First-principles data

formula & space group & system & method & electron affinity [eV] \\
\hline
tetragonal Ag₂TeI₄ & I4/m, #87 & (101) slab, film thickness 11.0 Å & SCAN+rVV10 & 3.98 \\